Calculated properties

With DFT-HSE06, we obtain for Sc3AgS (Pnma) a calculated band gap of 0.00 eV.